First-principles data

At the PBEsol on HSE06 geometries level, interstitial Ti in diamond-cubic Ge (Fd-3m) (at the measured lattice, charge +2, spin 1, about C3v symmetry, nucleus: Ge with 4 Ge at 2.44 to 2.45 Å, 6.18 Å from the atom with the most spin, mean of 3 alike) (remark: the isotropic part lacks core polarization) shows an isotropic ⁷³Ge hyperfine constant of -2.42 MHz and a b(⁷³Ge) (hyperfine tensor with A∥ = a + 2b) of -0.11 MHz.

According to DD-PBE0 on HSE06 geometries, germanium at the hafnium position in HfSiO4 (I41/amd) (charge +1, spin 1/2, about C1 symmetry, nucleus: Ge with 6 O at 1.89 to 2.01 Å, part of the defect, 2.91 Å from the atom with the most spin) (remark: the isotropic part lacks core polarization) has an isotropic ⁷³Ge hyperfine constant of -0.56 MHz and a b(⁷³Ge) (hyperfine tensor with A∥ = a + 2b) of 0.04 MHz.

At the r2SCAN on HSE06 geometries level, the germanium-carbon pair (Ge_Al–C_O) in α-Al2O3 (charge 0, spin 1/2, about C1 symmetry, nucleus: Ge with 1 C at 1.83 Å and 5 O at 1.88 to 2.09 Å, part of the defect, 1.83 Å from the atom with the most spin) (remark: the isotropic part lacks core polarization) shows an isotropic ⁷³Ge hyperfine constant of 25.6 MHz and a b(⁷³Ge) (hyperfine tensor with A∥ = a + 2b) of -1.08 MHz.

According to HSE06 hybrid DFT, zinc at the germanium position in argutite (GeO2) (charge -1, spin 1/2, about D2h symmetry, nucleus: Ge with 6 O at 1.87 to 1.91 Å, 5.32 Å from the atom with the most spin, mean of 4 alike) (remark: the isotropic part lacks core polarization) has an isotropic ⁷³Ge hyperfine constant of 0.72 MHz and a b(⁷³Ge) (hyperfine tensor with A∥ = a + 2b) of -0.03 MHz.

According to PBEsol on HSE06 geometries, the silicon-germanium pair (Si_Zr–Ge_Zr) in monoclinic ZrO2 (charge -1, spin 1/2, about C1 symmetry, nucleus: Ge with 3 O at 1.82 to 1.87 Å, part of the defect and with the most spin) (remark: this charge is never the stable one; the isotropic part lacks core polarization) has an isotropic ⁷³Ge hyperfine constant of -893 MHz and a b(⁷³Ge) (hyperfine tensor with A∥ = a + 2b) of -12.7 MHz.

According to HSE06 hybrid DFT, the antimony-phosphorus pair (Sb_Si–P_Ge) in zincblende SiGe (an ordered alloy, charge +1, spin 1/2, about C3v symmetry, nucleus: Ge with 3 Si at 2.38 to 2.39 Å and 1 Sb at 2.61 Å, 4.43 Å from the atom with the most spin, mean of 3 alike) (remark: the isotropic part lacks core polarization) has an isotropic ⁷³Ge hyperfine constant of -2.39 MHz and a b(⁷³Ge) (hyperfine tensor with A∥ = a + 2b) of -1.73 MHz.